Q: What does r2SCAN+SOC give for the (010) face of PbSn2Si (P21/m) (8.9 Å thin film) (remark: doubtful: it includes the strain energy of another functional's geometry)?
A: The surface formation energy is 0.7 J/m2.